transition-state theory on HSE06//r²SCAN+rVV10 with r²SCAN+rVV10's prefactor predicts that a single Ir atom adsorbed on clean GaN(10-10) (remark: the same calculation in r2SCAN+rVV10 missed its lab check on barriers; assumes that the spin changes freely along the path) has a rate constant k_hop(25 °C) per path, second easiest direction of 2.3e-16 s⁻¹, a rate constant k_hop(100 °C) per path, second easiest direction of 1.1e-10 s⁻¹, a rate constant k_hop(250 °C) per path, second easiest direction of 0.00031 s⁻¹ and a rate constant k_hop(400 °C) per path, second easiest direction of 1.2 s⁻¹.
transition-state theory on r²SCAN+rVV10 gives H/Si(100)-p(2×2) (single adatom, clean surface with buckled dimers) (remark: this method missed its lab check on barriers; the search for paths was incomplete; the prefactor is assumed, and may be tenfold off) a rate constant k_hop(25 °C) per path, second easiest direction of 1e-19 s⁻¹, a rate constant k_hop(100 °C) per path, second easiest direction of 2.9e-13 s⁻¹, a rate constant k_hop(250 °C) per path, second easiest direction of 7.1e-06 s⁻¹ and a rate constant k_hop(400 °C) per path, second easiest direction of 0.091 s⁻¹.
transition-state theory on r²SCAN+rVV10 with PBEsol's prefactor gives a single W atom adsorbed on Ru(10-10) (remark: this method missed its lab check on barriers; the slab's magnetism may be an artefact) a rate constant k_hop(25 °C) per path, second easiest direction of 1.8e-13 s⁻¹, a rate constant k_hop(100 °C) per path, second easiest direction of 1.8e-08 s⁻¹, a rate constant k_hop(250 °C) per path, second easiest direction of 0.0089 s⁻¹ and a rate constant k_hop(400 °C) per path, second easiest direction of 13 s⁻¹.
transition-state theory on RPBE gives a single Cu atom adsorbed on Co(10-10) (remark: the same calculation in r2SCAN+rVV10 missed its lab check on barriers) a rate constant k_hop(25 °C) per path, second easiest direction of 6.0 s⁻¹, a rate constant k_hop(100 °C) per path, second easiest direction of 1200 s⁻¹, a rate constant k_hop(250 °C) per path, second easiest direction of 520000 s⁻¹ and a rate constant k_hop(400 °C) per path, second easiest direction of 1.5e+07 s⁻¹.
transition-state theory on HSE06//r²SCAN+rVV10 with r²SCAN+rVV10's prefactor gives a single Cu adatom on bare rutile TiO2(110) (remark: the same calculation in r2SCAN+rVV10 missed its lab check on barriers; the program warned about an electronic state; may depend on the cell and k-mesh; depends on the slab's thickness) a rate constant k_hop(25 °C) per path, second easiest direction of 3.8e-07 s⁻¹, a rate constant k_hop(100 °C) per path, second easiest direction of 0.0028 s⁻¹, a rate constant k_hop(250 °C) per path, second easiest direction of 71 s⁻¹ and a rate constant k_hop(400 °C) per path, second easiest direction of 20000 s⁻¹.
transition-state theory on r²SCAN+rVV10 predicts that a single Pt adatom on clean NiSi(010) (Pnma setting with b as the shortest axis) (remark: this method missed its lab check on barriers; probably depends on the cell's size; the thin slab distorts; the surface is metastable, as it has a lower form) has a rate constant k_hop(25 °C) per path, second easiest direction of 2.5e-29 s⁻¹, a rate constant k_hop(100 °C) per path, second easiest direction of 4.8e-21 s⁻¹, a rate constant k_hop(250 °C) per path, second easiest direction of 1.3e-11 s⁻¹ and a rate constant k_hop(400 °C) per path, second easiest direction of 2.3e-06 s⁻¹.
transition-state theory on PBEsol with r²SCAN+rVV10's prefactor gives a single Cu adatom on Cu(110) under 3% biaxial tensile strain (remark: not checked against measurements) a rate constant k_hop(25 °C) per path, second easiest direction of 5e-10 s⁻¹, a rate constant k_hop(100 °C) per path, second easiest direction of 1.2e-05 s⁻¹, a rate constant k_hop(250 °C) per path, second easiest direction of 1.2 s⁻¹ and a rate constant k_hop(400 °C) per path, second easiest direction of 670 s⁻¹.
transition-state theory on PBEsol with r²SCAN+rVV10's prefactor predicts that a single Rh adatom on bare wurtzite ZnO(10-10) (remark: the same calculation in r2SCAN+rVV10 missed its lab check on barriers) has a rate constant k_hop(25 °C) per path, second easiest direction of 6.4e-05 s⁻¹, a rate constant k_hop(100 °C) per path, second easiest direction of 0.14 s⁻¹, a rate constant k_hop(250 °C) per path, second easiest direction of 840 s⁻¹ and a rate constant k_hop(400 °C) per path, second easiest direction of 110000 s⁻¹.
transition-state theory on rev-vdW-DF2 with r²SCAN+rVV10's prefactor predicts that a single Al atom adsorbed on clean NiAl(110) (remark: the same calculation in r2SCAN+rVV10 missed its lab check on barriers) has a rate constant k_hop(25 °C) per path, second easiest direction of 1100 s⁻¹, a rate constant k_hop(100 °C) per path, second easiest direction of 93000 s⁻¹, a rate constant k_hop(250 °C) per path, second easiest direction of 1.4e+07 s⁻¹ and a rate constant k_hop(400 °C) per path, second easiest direction of 2.4e+08 s⁻¹.
transition-state theory on rev-vdW-DF2 gives a single Ag adatom on bare β-Mo2N(001) (remark: the same calculation in r2SCAN+rVV10 missed its lab check on barriers) a rate constant k_hop(25 °C) per path, second easiest direction of 0.0062 s⁻¹, a rate constant k_hop(100 °C) per path, second easiest direction of 6.4 s⁻¹, a rate constant k_hop(250 °C) per path, second easiest direction of 18000 s⁻¹ and a rate constant k_hop(400 °C) per path, second easiest direction of 1.4e+06 s⁻¹.
transition-state theory on r²SCAN+rVV10 predicts that a single Ru adatom on Ag(110) (remark: this method missed its lab check on barriers; the adatom is metastable, as it's lower once it enters or rearranges the surface) has a rate constant k_hop(25 °C) per path, second easiest direction of 1e-15 s⁻¹, a rate constant k_hop(100 °C) per path, second easiest direction of 3.6e-10 s⁻¹, a rate constant k_hop(250 °C) per path, second easiest direction of 0.00076 s⁻¹ and a rate constant k_hop(400 °C) per path, second easiest direction of 2.4 s⁻¹.
transition-state theory on HSE06//r²SCAN+rVV10 with r²SCAN+rVV10's prefactor predicts that a single Ti atom adsorbed on clean AlN(10-10) (remark: the same calculation in r2SCAN+rVV10 missed its lab check on barriers; the adatom is metastable, as it's lower once it enters or rearranges the surface; assumes that the spin changes freely along the path) has a rate constant k_hop(25 °C) per path, second easiest direction of 3.1e-22 s⁻¹, a rate constant k_hop(100 °C) per path, second easiest direction of 3.1e-15 s⁻¹, a rate constant k_hop(250 °C) per path, second easiest direction of 2.9e-07 s⁻¹ and a rate constant k_hop(400 °C) per path, second easiest direction of 0.0077 s⁻¹.
transition-state theory on r²SCAN+rVV10 gives a single Ir adatom on Ir(110)-(1×2), with missing rows (remark: this method missed its lab check on barriers) a rate constant k_hop(25 °C) per path, second easiest direction of 4.3e-14 s⁻¹, a rate constant k_hop(100 °C) per path, second easiest direction of 5.8e-09 s⁻¹, a rate constant k_hop(250 °C) per path, second easiest direction of 0.0041 s⁻¹ and a rate constant k_hop(400 °C) per path, second easiest direction of 7.2 s⁻¹.
transition-state theory on PBEsol with r²SCAN+rVV10's prefactor gives a single Rh atom adsorbed on clean InAs(110) (remark: the same calculation in r2SCAN+rVV10 missed its lab check on barriers; the adatom is metastable, as it's lower once it enters or rearranges the surface; it lies within the top layers, so is no ordinary adatom) a rate constant k_hop(25 °C) per path, second easiest direction of 8.1e-20 s⁻¹, a rate constant k_hop(100 °C) per path, second easiest direction of 1.6e-13 s⁻¹, a rate constant k_hop(250 °C) per path, second easiest direction of 2.3e-06 s⁻¹ and a rate constant k_hop(400 °C) per path, second easiest direction of 0.022 s⁻¹.
transition-state theory on rev-vdW-DF2 with r²SCAN+rVV10's prefactor predicts that a single Co atom adsorbed on clean GaAs(110) (remark: the same calculation in r2SCAN+rVV10 missed its lab check on barriers; it lies within the top layers, so is no ordinary adatom; assumes that the spin changes freely along the path) has a rate constant k_hop(25 °C) per path, second easiest direction of 2.5e-17 s⁻¹, a rate constant k_hop(100 °C) per path, second easiest direction of 1.9e-11 s⁻¹, a rate constant k_hop(250 °C) per path, second easiest direction of 9.2e-05 s⁻¹ and a rate constant k_hop(400 °C) per path, second easiest direction of 0.48 s⁻¹.
transition-state theory on rev-vdW-DF2 gives a single O adatom on clean tetragonal W2N(001) (β-Mo2N structure) (remark: the same calculation in r2SCAN+rVV10 missed its lab check on barriers; the surface is metastable, as it has a lower form) a rate constant k_hop(25 °C) per path, second easiest direction of 67 s⁻¹, a rate constant k_hop(100 °C) per path, second easiest direction of 10000 s⁻¹, a rate constant k_hop(250 °C) per path, second easiest direction of 3.1e+06 s⁻¹ and a rate constant k_hop(400 °C) per path, second easiest direction of 7.3e+07 s⁻¹.